DFT results

compound	system	method	remark	free-surface segregation energy from a substitutional site in bulk Al (negative if bound) (solute at its most stable site on either fracture surface) [eV]
titanium solute at the Σ11[1-10](332) symmetrical tilt grain boundary in face-centered cubic aluminum	1.12 nm² per solute atom	DFT (r2SCAN)	not checked against measurements; may depend on the cell's size	0.03